Calculated properties

DD-PBE0 on HSE06 geometries run on monoclinic HfO2, Se(O), charge -1, spin 1/2, on the O site with 3 Hf at a mean 2.08 Å, about C1 symmetry, nucleus: Se with 4 Hf at 2.45 to 2.96 Å and 3 O at 2.66 to 2.78 Å, part of the defect, 2.47 Å from the atom with the most spin finished: net spin on the atom (in its Voronoi cell) = 0.011 electrons